Relaxed structures from a DFT study of these cases:
- an O vacancy with added N near the interface of monoclinic HfO2(001) on amorphous SiO2
- an O vacancy near the interface of monoclinic HfO2(001) on amorphous SiO2

They can include metastable forms and reference structures, such as a clean host or a free molecule. Learned potentials proposed many of the starting structures, and made any amorphous part.

A periodic cell (Hf50NO177Si39, charge +1), relaxed in HSE06:
267
Lattice="11.4649 0 0 0.1224 11.5557 0 0 0 26.6217" pbc="T T T"
O 10.537 1.819 0.072
O 0.525 4.099 0.067
O 2.932 8.666 0.104
O 7.941 8.799 0.123
O 3.531 11.361 0.142
O 1.297 6.741 0.274
O 5.811 4.933 0.366
O 2.789 2.303 0.544
O 0.606 9.291 0.506
O 9.577 5.289 0.576
O 7.39 0.207 0.715
Hf 5.641 11.254 0.806
N 5.762 6.298 0.857
Hf 3.568 6.758 0.947
Hf 9.989 8.999 0.967
Hf 0.77 2.231 1.233
Hf 7.664 4.611 1.206
Hf 9.095 0.802 1.377
Hf 4.585 3.232 1.503
Hf 0.13 5.594 1.617
Hf 2.404 10.09 1.57
O 8.205 2.758 1.668
Hf 6.872 7.803 1.682
O 1.207 0.31 1.778
O 3.444 4.914 1.76
O 5.76 9.485 1.78
O 10.631 7.358 2.021
O 5.401 1.435 2.375
O 10.095 10.673 2.391
O 0.886 3.754 2.561
O 7.873 6.066 2.587
O 3.294 8.286 2.556
O 10.786 1.732 2.711
O 6.23 4.015 2.738
O 8.57 8.614 2.691
O 3.94 10.911 2.738
O 1.603 6.258 2.899
O 8.164 0.6 3.272
O 3.493 2.849 3.25
O 10.383 5.135 3.282
O 1.276 9.734 3.272
O 5.936 7.541 3.502
Hf 7.116 2.293 3.647
Hf 4.846 9.276 3.749
Hf 0.321 11.551 3.653
Hf 2.553 4.629 3.762
Hf 9.508 6.958 3.755
Hf 3.968 1.015 4.043
Hf 8.66 10.293 4.077
Hf 10.834 3.339 4.166
Hf 6.304 5.646 4.215
Hf 1.76 7.923 4.158
O 1.932 0.758 4.399
O 6.64 10.056 4.38
O 8.822 3.07 4.453
O 4.301 5.378 4.465
O 11.235 7.569 4.588
O 5.862 1.316 5.013
O 10.542 10.545 5.03
O 1.284 3.624 5.122
O 8.218 5.93 5.166
O 3.648 8.233 5.157
O 11.147 1.451 5.315
O 6.583 3.771 5.345
O 4.376 10.703 5.324
O 2.06 6.061 5.439
O 8.948 8.391 5.359
O 3.589 2.019 5.893
O 1.364 8.961 5.932
O 8.273 11.27 5.895
O 10.482 4.344 5.976
O 5.945 6.564 6.053
Hf 1.584 1.721 6.291
Hf 8.467 4.05 6.349
Hf 6.277 10.951 6.28
Hf 3.92 6.341 6.398
Hf 10.847 8.615 6.359
Hf 9.891 0.405 6.709
Hf 5.307 2.737 6.719
Hf 0.754 5.048 6.82
Hf 7.697 7.336 6.805
Hf 3.106 9.647 6.757
O 2.135 11.435 7.038
O 8.943 2.212 7.099
O 4.352 4.513 7.132
O 6.692 9.109 7.065
O 11.302 6.844 7.24
O 6.196 1.027 7.636
O 10.871 10.269 7.641
O 1.642 3.331 7.717
O 8.563 5.633 7.784
O 3.992 7.943 7.765
O 0.091 1.275 7.934
O 4.779 10.505 7.921
O 7.006 3.609 7.971
O 2.444 5.896 8.049
O 9.343 8.182 8.026
O 8.815 0.069 8.501
O 4.278 2.418 8.528
O 2.009 9.294 8.512
O 11.155 4.699 8.63
O 6.662 7.029 8.672
Hf 7.902 1.859 8.895
Hf 5.659 8.797 8.941
Hf 1.082 11.104 8.88
Hf 3.319 4.192 8.987
Hf 10.221 6.503 9.083
Hf 4.692 0.583 9.286
Hf 0.153 2.877 9.383
Hf 7.093 5.196 9.446
Hf 9.371 9.821 9.366
Hf 2.483 7.543 9.47
O 2.697 0.254 9.659
O 7.381 9.536 9.711
O 9.626 2.434 9.848
O 5.087 4.884 9.856
O 0.522 7.088 9.93
O 6.58 0.84 10.241
O 11.252 10.129 10.199
O 2.017 3.172 10.307
O 8.959 5.37 10.4
O 4.425 7.733 10.385
O 0.457 0.985 10.543
O 7.33 3.284 10.518
O 5.131 10.223 10.508
O 2.831 5.594 10.644
O 9.688 7.911 10.721
O 4.31 1.615 11.058
O 2.108 8.816 11.113
O 8.964 10.943 11.129
O 11.246 3.847 11.255
Hf 2.313 1.204 11.531
O 6.709 6.104 11.506
Hf 9.211 3.614 11.588
Hf 4.702 5.911 11.637
Hf 7.054 10.453 11.601
Hf 0.11 8.234 11.722
Hf 6.12 2.193 11.79
Hf 10.751 11.521 11.838
Hf 3.854 9.456 11.904
Hf 1.545 4.583 12.045
O 3.017 11.129 12.33
Hf 8.399 7.02 12.395
O 7.506 8.747 12.356
O 5.002 3.854 12.487
O 1.457 6.859 12.587
O 11.005 9.822 12.708
O 9.627 1.641 12.787
O 2.538 2.883 12.847
O 7.199 0.665 12.869
O 7.607 3.062 13.027
O 4.006 7.684 12.987
O 0.691 0.645 13.146
O 9.334 4.932 13.085
O 5.451 10.508 13.084
O 10.471 7.053 13.169
O 3.278 5.375 13.28
Si 3.992 3.106 13.548
O 4.779 1.6 13.59
Si 8.241 1.698 13.641
Si 2.716 6.871 13.598
O 0.453 4.762 13.653
Si 10.569 5.566 13.942
Si 5.036 0.056 14.237
O 1.607 9.827 14.268
O 8.062 6.929 14.366
Si 0.833 11.286 14.472
O 3.885 3.507 15.062
O 2.317 7.414 15.068
O 10.795 11.021 15.063
O 3.925 11.065 15.078
O 8.195 1.688 15.261
O 6.14 0.264 15.382
O 10.391 5.369 15.539
Si 1.626 8.807 15.541
O 8.987 9.101 15.536
O 1.519 0.418 15.714
Si 8.232 7.67 15.772
O 11.548 8.647 15.963
Si 10.364 9.769 16.012
Si 6.888 1.404 16.233
Si 2.904 11.14 16.31
O 5.999 2.758 16.428
O 6.78 7.915 16.411
Si 4.603 3.595 16.494
O 2.463 9.611 16.681
O 4.766 5.173 16.773
O 9.027 6.888 16.978
Si 10.249 5.839 17.078
O 3.538 2.984 17.53
O 10.229 10.305 17.511
O 3.407 0.342 17.576
O 0.159 6.542 17.56
O 4.582 7.732 17.642
O 7.203 0.807 17.698
Si 6.08 8.365 17.774
Si 4.213 6.175 17.926
O 6.281 9.954 17.884
O 2.637 6.021 18.142
O 10.009 4.682 18.229
Si 3.073 1.709 18.386
O 1.5 1.727 18.71
Si 7.025 11.12 18.724
Si 1.202 6.363 18.772
Si 10.056 10.591 19.075
O 5.013 5.702 19.247
O 6.672 7.752 19.166
O 10.741 0.379 19.435
O 8.46 10.709 19.368
O 1.295 7.71 19.64
O 3.964 1.746 19.715
Si 10.715 4.38 19.69
O 0.667 5.164 19.713
Si 0.378 1.472 19.853
O 10.73 9.398 19.946
O 5.972 11.449 19.902
O 11.008 2.834 20.008
Si 6.169 6.495 20.036
O 7.418 5.536 20.324
Si 0.707 8.912 20.509
O 1.81 10.109 20.471
Si 4.805 0.811 20.714
O 9.812 4.884 20.941
O 1.17 0.989 21.208
Si 8.342 5.046 21.548
O 5.489 6.898 21.462
O 5.769 1.75 21.595
Si 2.187 11.229 21.588
O 3.788 11.545 21.563
O 5.205 4.269 21.955
O 7.731 3.627 22.098
O 0.536 8.473 22.068
Si 6.224 3.075 22.364
Si 5.021 5.776 22.523
O 8.309 6.184 22.732
O 1.711 10.601 23.035
O 3.525 5.961 23.053
Si 0.758 9.317 23.423
O 5.971 5.877 23.835
O 6.095 2.654 23.933
Si 7.38 6.607 24
O 10.794 9.779 24.01
O 10.19 0.685 24.328
O 7.137 8.171 24.277
O 11.411 2.953 24.404
O 1.645 4.941 24.402
Si 3.193 5.324 24.506
O 8.29 10.42 24.525
O 1.368 8.387 24.608
O 3.715 1.451 24.723
O 4.021 3.972 24.797
O 10.597 5.389 24.781
Si 9.823 10.765 24.812
Si 4.856 2.62 24.945
Si 0.337 4.372 25.077
Si 11.175 1.588 25.187
Si 7.285 9.414 25.319
O 8.083 5.993 25.35
O 1.203 1.029 25.663
O 3.559 6.318 25.686
Si 9.636 6.166 25.8
O 5.951 10.19 25.75
Si 2.816 1.107 26.011
O 10.154 7.65 26.033
Si 1.435 8.215 26.204
O 9.956 10.773 26.438
O 5.376 2.32 26.458

A periodic cell (Hf50NO177Si39, charge +1), relaxed in HSE06:
267
Lattice="11.4649 0 0 0.1224 11.5557 0 0 0 26.6217" pbc="T T T"
O 10.705 1.708 0.031
O 0.562 4.043 0.095
O 7.97 8.815 0.128
O 1.183 6.688 0.221
O 2.878 8.574 0.177
O 3.553 11.247 0.183
O 6.334 6.16 0.45
O 0.575 9.267 0.495
O 7.367 0.274 0.606
O 9.573 5.211 0.56
O 2.863 2.235 0.691
Hf 5.673 11.138 0.756
Hf 7.617 4.554 1.046
Hf 9.983 8.972 0.972
Hf 3.342 6.676 1.157
Hf 9.093 0.786 1.333
Hf 0.796 2.207 1.285
N 5.366 6.439 1.509
O 8.254 2.727 1.646
Hf 0.085 5.55 1.625
Hf 2.393 10.038 1.606
Hf 4.517 3.189 1.672
Hf 6.889 7.784 1.689
O 1.216 0.278 1.775
O 3.247 4.716 1.788
O 5.818 9.508 1.834
O 10.602 7.309 2.007
O 5.32 1.363 2.267
O 10.085 10.669 2.378
O 7.861 5.986 2.526
O 0.858 3.725 2.621
O 6.22 3.983 2.629
O 3.278 8.291 2.643
O 10.779 1.709 2.7
O 8.597 8.61 2.713
O 1.649 6.285 2.822
O 3.889 10.855 2.797
O 8.133 0.574 3.213
O 10.39 5.12 3.307
O 1.219 9.704 3.277
O 3.558 2.848 3.453
Hf 7.135 2.288 3.603
O 6.135 7.662 3.672
Hf 0.293 11.526 3.651
Hf 2.507 4.609 3.805
Hf 9.471 6.931 3.752
Hf 4.868 9.252 3.788
Hf 3.949 0.933 4.085
Hf 6.26 5.681 4.092
Hf 8.642 10.283 4.071
Hf 10.814 3.311 4.189
Hf 1.737 7.919 4.191
O 1.905 0.748 4.402
O 8.804 3.029 4.445
O 4.257 5.454 4.386
O 6.628 10.144 4.384
O 11.205 7.552 4.581
O 5.856 1.315 4.971
O 10.523 10.53 5.031
O 8.187 5.911 5.129
O 1.262 3.594 5.163
O 3.636 8.22 5.193
O 11.123 1.433 5.316
O 6.547 3.771 5.273
O 2.019 6.044 5.42
O 8.922 8.379 5.363
O 4.368 10.681 5.353
O 1.341 8.943 5.949
O 8.269 11.27 5.897
O 3.579 1.901 5.969
O 10.447 4.331 5.977
O 5.92 6.497 6.05
Hf 1.564 1.696 6.311
Hf 8.414 4.056 6.318
Hf 6.278 10.954 6.289
Hf 3.911 6.338 6.383
Hf 10.809 8.604 6.359
Hf 9.872 0.403 6.717
Hf 5.291 2.732 6.685
Hf 0.722 5.032 6.833
Hf 7.651 7.319 6.77
Hf 3.09 9.63 6.78
O 6.654 9.097 7.046
O 2.087 11.399 7.04
O 8.914 2.215 7.088
O 4.278 4.475 7.071
O 11.277 6.832 7.236
O 6.183 1.031 7.625
O 10.845 10.258 7.648
O 1.619 3.312 7.735
O 8.534 5.629 7.758
O 3.974 7.923 7.777
O 0.07 1.264 7.941
O 6.968 3.616 7.935
O 4.758 10.502 7.934
O 2.419 5.887 8.04
O 9.316 8.176 8.021
O 8.794 0.071 8.508
O 4.295 2.435 8.54
O 1.994 9.284 8.528
O 11.132 4.692 8.631
O 6.645 7.032 8.662
Hf 7.878 1.863 8.878
Hf 5.64 8.794 8.942
Hf 1.06 11.09 8.889
Hf 3.297 4.18 8.974
Hf 10.194 6.503 9.076
Hf 4.67 0.589 9.282
Hf 0.133 2.869 9.388
Hf 7.069 5.197 9.422
Hf 9.351 9.813 9.366
Hf 2.465 7.526 9.474
O 2.672 0.271 9.648
O 7.36 9.543 9.702
O 9.601 2.435 9.84
O 5.061 4.903 9.829
O 0.496 7.082 9.928
O 6.561 0.839 10.236
O 11.233 10.117 10.209
O 2.001 3.172 10.314
O 8.935 5.361 10.374
O 4.409 7.733 10.387
O 7.3 3.287 10.497
O 5.111 10.223 10.511
O 0.434 0.979 10.551
O 2.809 5.593 10.642
O 9.661 7.91 10.719
O 4.29 1.607 11.064
O 2.091 8.804 11.118
O 8.949 10.933 11.136
O 11.225 3.844 11.253
Hf 2.293 1.207 11.536
O 6.691 6.102 11.494
Hf 9.186 3.618 11.569
Hf 4.685 5.915 11.626
Hf 7.031 10.461 11.596
Hf 0.088 8.232 11.719
Hf 6.099 2.196 11.782
Hf 10.734 11.514 11.85
Hf 3.837 9.453 11.904
Hf 1.528 4.58 12.044
O 7.468 8.75 12.349
O 2.989 11.123 12.318
Hf 8.365 7.027 12.398
O 4.984 3.861 12.476
O 1.433 6.859 12.597
O 10.996 9.816 12.72
O 9.611 1.639 12.782
O 7.178 0.669 12.867
O 2.525 2.886 12.858
O 7.592 3.064 13.012
O 3.995 7.676 12.981
O 9.302 4.944 13.063
O 5.428 10.52 13.088
O 0.676 0.652 13.159
O 10.441 7.059 13.168
O 3.257 5.372 13.279
O 4.772 1.617 13.596
Si 8.225 1.703 13.633
Si 3.981 3.123 13.553
O 0.423 4.759 13.643
Si 2.701 6.871 13.597
Si 10.54 5.568 13.923
Si 5.03 0.072 14.241
O 1.61 9.847 14.279
O 8.004 6.936 14.367
Si 0.83 11.301 14.489
O 3.892 3.531 15.069
O 2.324 7.428 15.068
O 10.794 11.024 15.082
O 3.916 11.098 15.087
O 8.186 1.697 15.254
O 6.137 0.269 15.388
O 10.351 5.367 15.515
Si 1.638 8.821 15.546
O 9.006 9.08 15.505
O 1.512 0.434 15.736
Si 8.205 7.681 15.768
O 0.099 8.652 15.972
Si 10.367 9.757 16.01
Si 6.887 1.411 16.235
Si 2.904 11.161 16.327
O 6.002 2.768 16.431
O 6.779 8.009 16.429
Si 4.61 3.609 16.503
O 2.472 9.627 16.689
O 4.784 5.184 16.8
O 8.977 6.867 16.969
Si 10.208 5.826 17.054
O 3.553 2.993 17.546
O 0.109 6.541 17.543
O 10.194 10.265 17.515
O 3.413 0.354 17.598
O 4.568 7.755 17.626
O 7.202 0.82 17.704
Si 6.052 8.412 17.793
Si 4.19 6.202 17.919
O 6.216 10.003 17.959
O 2.606 6.043 18.076
O 9.992 4.643 18.181
Si 3.088 1.723 18.409
O 1.513 1.737 18.727
Si 1.174 6.352 18.733
Si 7.015 11.161 18.761
Si 10.044 10.576 19.075
O 6.633 7.782 19.179
O 4.934 5.76 19.283
O 10.753 0.358 19.401
O 8.453 10.721 19.381
Si 10.706 4.352 19.639
O 1.263 7.684 19.623
O 3.969 1.772 19.749
O 0.664 5.126 19.654
Si 0.373 1.457 19.844
O 10.987 2.811 19.992
Si 6.128 6.524 20.047
O 10.712 9.389 19.961
O 6.021 11.554 19.974
O 7.377 5.549 20.273
Si 0.69 8.885 20.503
O 1.797 10.079 20.461
Si 4.788 0.845 20.777
O 9.794 4.885 20.866
O 1.147 0.962 21.205
Si 8.323 5.033 21.468
O 5.492 6.928 21.494
Si 2.163 11.2 21.578
O 3.763 11.531 21.566
O 5.649 1.768 21.783
O 7.715 3.601 21.98
O 5.194 4.317 22.008
O 0.543 8.431 22.061
Si 6.223 3.125 22.41
Si 5.022 5.828 22.576
O 8.311 6.145 22.67
O 1.694 10.569 23.025
O 3.561 6.071 23.176
Si 0.763 9.268 23.42
O 5.999 5.898 23.869
O 6.292 2.861 24.025
Si 7.443 6.565 23.974
O 10.792 9.69 24.021
O 10.39 0.609 24.313
O 7.291 8.135 24.26
O 0.062 2.928 24.395
O 1.678 4.993 24.455
O 8.329 10.448 24.515
Si 3.226 5.354 24.598
O 1.401 8.362 24.609
O 3.973 3.912 24.688
O 10.641 5.332 24.79
Si 9.879 10.744 24.808
Si 0.397 4.346 25.102
Si 11.378 1.534 25.152
Si 5.168 2.969 25.154
O 8.142 5.86 25.276
Si 7.359 9.388 25.292
O 4.397 1.511 25.379
O 1.484 1.076 25.527
O 5.975 10.084 25.704
Si 9.663 6.107 25.789
O 3.627 6.178 25.887
O 10.119 7.605 26.028
Si 3.013 1.095 26.139
Si 1.396 8.176 26.206
O 9.956 10.756 26.436
O 5.809 3.408 26.603

A periodic cell (Hf50NO177Si39, net moment 1 μB), relaxed in HSE06:
267
Lattice="11.4649 0 0 0.1224 11.5557 0 0 0 26.6217" pbc="T T T"
O 10.497 1.837 0.102
O 0.518 4.079 0.07
O 2.873 8.624 0.109
O 7.943 8.839 0.098
O 3.444 11.303 0.084
O 1.169 6.723 0.193
O 6.141 4.052 0.275
O 2.77 2.278 0.51
O 0.589 9.305 0.501
O 7.455 0.269 0.611
O 9.623 5.302 0.55
Hf 5.69 11.398 0.663
N 5.488 6.806 0.876
Hf 3.457 6.741 1.027
Hf 10.014 9.024 0.971
Hf 0.779 2.23 1.227
Hf 7.694 4.521 1.24
Hf 9.114 0.815 1.405
Hf 4.699 3.164 1.376
Hf 2.404 10.094 1.55
Hf 0.116 5.583 1.595
O 3.537 4.824 1.749
Hf 6.865 8.011 1.69
O 1.192 0.313 1.782
O 8.303 2.725 1.809
O 5.857 9.735 1.881
O 10.641 7.36 2.012
O 5.467 1.445 2.358
O 10.121 10.709 2.393
O 7.795 6.172 2.523
O 0.9 3.771 2.554
O 3.28 8.365 2.578
O 10.816 1.747 2.739
O 8.638 8.679 2.722
O 6.28 4.04 2.81
O 1.713 6.281 2.791
O 3.851 10.958 2.785
O 3.543 2.836 3.248
O 8.137 0.574 3.279
O 10.36 5.131 3.26
O 1.238 9.733 3.265
O 5.862 7.571 3.446
Hf 0.215 0 3.651
Hf 7.138 2.309 3.675
Hf 2.62 4.598 3.695
Hf 9.499 6.968 3.721
Hf 4.835 9.352 3.735
Hf 3.973 1.042 4.038
Hf 1.771 7.934 4.136
Hf 8.669 10.315 4.095
Hf 10.858 3.349 4.164
Hf 6.322 5.692 4.171
O 1.936 0.781 4.417
O 8.851 3.047 4.505
O 4.32 5.396 4.463
O 6.66 10.015 4.455
O 11.24 7.558 4.574
O 5.867 1.321 5.031
O 10.544 10.555 5.043
O 1.306 3.631 5.108
O 8.221 5.934 5.14
O 3.646 8.253 5.158
O 11.153 1.466 5.337
O 4.386 10.719 5.346
O 6.601 3.785 5.375
O 2.065 6.074 5.407
O 8.96 8.385 5.372
O 3.598 2.034 5.91
O 1.368 8.976 5.919
O 8.282 11.303 5.918
O 10.499 4.373 5.968
O 5.955 6.611 6.033
Hf 1.595 1.734 6.286
Hf 8.482 4.057 6.346
Hf 10.858 8.619 6.342
Hf 6.287 10.958 6.292
Hf 3.93 6.358 6.365
Hf 9.906 0.418 6.711
Hf 5.321 2.75 6.713
Hf 3.112 9.654 6.746
Hf 0.776 5.063 6.79
Hf 7.705 7.346 6.794
O 2.141 11.442 7.044
O 8.969 2.232 7.13
O 4.368 4.533 7.132
O 6.723 9.126 7.104
O 11.318 6.854 7.237
O 10.88 10.277 7.643
O 6.209 1.046 7.654
O 1.653 3.351 7.714
O 8.573 5.651 7.777
O 4.003 7.955 7.763
O 0.106 1.286 7.947
O 4.789 10.515 7.929
O 7.022 3.622 7.987
O 2.452 5.913 8.034
O 9.358 8.188 8.033
O 8.825 0.076 8.515
O 4.287 2.432 8.537
O 2.012 9.297 8.506
O 11.162 4.705 8.621
O 6.664 7.029 8.673
Hf 7.913 1.868 8.898
Hf 5.67 8.803 8.937
Hf 1.091 11.109 8.873
Hf 3.326 4.205 8.968
Hf 10.235 6.507 9.069
Hf 4.704 0.595 9.282
Hf 0.162 2.89 9.373
Hf 7.103 5.202 9.435
Hf 9.379 9.828 9.357
Hf 2.493 7.549 9.451
O 2.709 0.255 9.663
O 7.394 9.528 9.73
O 9.639 2.434 9.866
O 5.097 4.891 9.857
O 0.531 7.099 9.922
O 6.589 0.839 10.25
O 11.257 10.13 10.199
O 2.024 3.177 10.304
O 8.965 5.372 10.398
O 4.428 7.734 10.387
O 0.468 0.988 10.546
O 7.339 3.287 10.526
O 5.141 10.225 10.51
O 2.836 5.597 10.631
O 9.697 7.907 10.73
O 4.32 1.616 11.064
O 2.113 8.828 11.105
O 8.971 10.947 11.134
O 11.255 3.862 11.253
Hf 2.323 1.206 11.524
O 6.717 6.116 11.513
Hf 9.219 3.62 11.584
Hf 4.712 5.919 11.621
Hf 7.064 10.451 11.602
Hf 0.117 8.242 11.71
Hf 6.131 2.194 11.79
Hf 10.757 11.527 11.829
Hf 3.854 9.461 11.895
Hf 1.557 4.587 12.029
O 3.022 11.135 12.34
Hf 8.413 7.025 12.387
O 7.528 8.754 12.377
O 5.012 3.853 12.484
O 1.464 6.864 12.569
O 11.016 9.83 12.706
O 9.636 1.643 12.794
O 2.544 2.886 12.845
O 7.204 0.666 12.874
O 7.616 3.064 13.035
O 4.006 7.702 12.994
O 9.35 4.936 13.085
O 5.456 10.503 13.082
O 0.69 0.643 13.151
O 10.486 7.061 13.177
O 3.289 5.383 13.265
Si 4 3.105 13.538
O 4.781 1.597 13.596
Si 8.248 1.698 13.641
O 0.474 4.771 13.65
Si 2.718 6.874 13.585
Si 10.587 5.571 13.936
Si 5.032 0.049 14.23
O 1.6 9.811 14.265
O 8.073 6.919 14.367
Si 0.822 11.269 14.463
O 3.903 3.519 15.05
O 2.304 7.395 15.061
O 10.782 11.005 15.057
O 3.92 11.053 15.069
O 8.196 1.676 15.263
O 6.135 0.245 15.38
O 10.41 5.364 15.535
Si 1.615 8.787 15.533
O 8.966 9.091 15.567
O 1.506 0.391 15.715
Si 8.229 7.645 15.778
O 11.537 8.635 15.96
Si 10.355 9.759 16.012
Si 6.889 1.38 16.229
Si 2.897 11.115 16.298
O 5.998 2.732 16.437
O 6.774 7.842 16.428
Si 4.606 3.575 16.488
O 2.46 9.585 16.673
O 4.776 5.148 16.792
O 9.033 6.869 16.982
Si 10.258 5.827 17.073
O 3.524 2.955 17.502
O 10.239 10.312 17.508
O 3.404 0.311 17.566
O 0.157 6.542 17.568
O 7.209 0.769 17.689
O 4.576 7.7 17.66
Si 6.084 8.309 17.792
Si 4.201 6.142 17.938
O 6.319 9.894 17.875
O 2.623 5.985 18.131
O 10.02 4.662 18.218
Si 3.071 1.683 18.366
O 1.499 1.704 18.694
Si 7.035 11.079 18.71
Si 1.201 6.356 18.776
Si 10.066 10.58 19.074
O 6.649 7.694 19.196
O 4.972 5.662 19.272
O 10.741 0.37 19.447
O 8.47 10.687 19.37
O 1.326 7.709 19.629
O 3.973 1.725 19.686
Si 10.71 4.368 19.688
O 0.65 5.173 19.728
Si 0.387 1.46 19.85
O 10.75 9.382 19.926
O 5.956 11.392 19.866
O 11.023 2.825 19.997
Si 6.136 6.436 20.067
O 7.376 5.457 20.335
Si 0.73 8.912 20.497
O 1.824 10.116 20.453
Si 4.821 0.787 20.678
O 9.786 4.848 20.928
O 1.19 0.991 21.198
O 5.828 1.725 21.505
O 5.46 6.829 21.496
O 3.808 11.54 21.546
Si 8.325 5.006 21.56
Si 2.205 11.229 21.58
O 5.21 4.203 21.996
O 0.555 8.474 22.05
O 7.735 3.593 22.154
Si 6.233 3.005 22.375
Si 5.032 5.706 22.579
O 8.308 6.179 22.701
O 1.729 10.599 23.017
O 3.551 5.849 23.145
Si 0.757 9.328 23.407
O 6.036 2.468 23.898
O 6.011 5.827 23.859
Si 7.403 6.598 23.993
O 10.791 9.816 23.951
O 7.126 8.161 24.249
O 10.133 0.704 24.329
O 11.287 2.975 24.42
O 1.709 4.742 24.412
O 8.292 10.404 24.481
O 3.501 1.427 24.574
Si 3.234 5.194 24.601
O 1.346 8.402 24.593
O 10.684 5.471 24.774
Si 9.815 10.766 24.795
Si 4.783 2.417 24.893
O 4.12 3.877 24.94
Si 0.335 4.359 25.084
Si 11.104 1.605 25.208
O 8.135 6.02 25.323
Si 7.285 9.411 25.282
O 1.124 1.044 25.681
O 5.954 10.193 25.699
O 3.51 6.222 25.763
Si 9.677 6.201 25.796
Si 2.759 1.075 25.976
O 10.139 7.707 26.016
Si 1.384 8.208 26.189
O 5.17 1.782 26.353
O 9.973 10.761 26.412
